DFT results

amorphous gallium zinc oxide with an atomic Ga:Zn ratio of 5:1, O atom (bonded to 2 Ga and 1 Zn; 3.03 Å from the defect) at interstitial H (charge -1; as H on metal; nearest metals Zn at 1.7 Å, Ga at 1.7 Å, Zn at 2.8 Å, Ga at 3.1 Å and Ga at 3.1 Å) by r²SCAN (remark: such values missed their lab check; a learned potential made the glass; usually not the lowest form at this charge; the sign means little, as η is near 1) → nuclear quadrupole coupling constant C_Q of ¹⁷O 5.04 MHz, quadrupolar asymmetry parameter η_Q 1